DFT results

| Compound | Space group | Case | Functional | Calculated band gap [eV] | experimental value |
|---|---|---|---|---|---|
| Sn2S3Te | C2 | at 0.5 GPa | B3PW91 | 2.62 | - |
| zinc-blende AlP | F-43m | - | DFT (PBE) | 1.63 | band gap 2.45 eV (zincblende, 298 K, indirect) |